DFT results

At the r2SCAN+rVV10 level, Rh_2 supported on the 0.5 ML (2×1) phase of O chemisorbed in the threefold hollows of W(110) (lowest form found, including any reaction with the surface) (remark: it reacts with the surface, and a lower structure may well be missing) shows a shortest Rh-Rh distance in the cluster of 3.17 Å, a nearest-neighbor distance to a surface W atom of 2.43 Å, a Q_Bader of the cluster of -1.08 e and a cluster adhesion energy referenced to the unrelaxed gas-phase cluster in its supported shape (positive means bound) of 10.02 eV.